Q: What does r2SCAN give for HfTa3N6 (space group Ia-3)?
A: The modulus of rigidity (G) is 112 GPa and the E-modulus is 297 GPa.

Q: What does r2SCAN give for a (01-18)-oriented surface of Mn3Co4Si (space group R-3m)?
A: The γ_surf is 2.43 J/m2.

Task: estimate the HSE06 result for Li2SnN2 (space group P-3m1).
Answer: calculated smallest direct gap 3.51 eV and calculated electronic band gap Eg with SOC included 3.24 eV

Q: What does r2SCAN give for a dilute Ru solute in Hf3CN2 (space group Immm)?
A: The ΔH_sol(Ru) is 2.24 eV, the Ru solution enthalpy at saturation is 2.24 eV and the change in crystal volume on incorporating a single ruthenium impurity is 1.8 Å³.

Q: What does r2SCANh give for Bi3InO6 (space group R-3)?
A: The calculated smallest direct gap is 3.44 eV, the calculated electronic band gap Eg with SOC included is 3.16 eV, the mass per unit volume is 8.42 g/cm^3 and the formation energy with respect to competing phases is 66 meV per atom.

Task: estimate the r2SCAN result for a (211)-oriented surface of Hf2ZrSi2 (space group P4/mbm).
Answer: work function φ 3.78 eV

Task: estimate the r2SCAN result for the (0001) surface of NdMgGa (space group P-62m).
Answer: γ_surf 1.27 J/m2

Task: estimate the r2SCAN result for a (100)-oriented surface of Ca5Au2 (space group C2/c).
Answer: γ_surf 0.57 J/m2

Q: What does r2SCAN give for Bi4Mg8ZnO18 (space group P3) (no spin)?
A: The mass per unit volume is 6.44 g/cm^3 and the cohesive energy is 4.44 eV atom⁻¹.

Q: What does r2SCAN give for a neutral Ta vacancy in Zr2Ta3Ge4 (space group P21/c)?
A: The vacancy-induced change in total magnetic moment is 0.00 Bohr magnetons.

Q: What does r2SCAN give for a (11-20)-oriented surface of KCu4Se2 (space group R-3m)?
A: The work function φ is 3.17 eV.

Task: estimate the r2SCAN+rVV10 result for SrAgSF (space group P4/nmm).
Answer: surface energy γ of the (001) face with its energetically favored termination 1.085 J/m2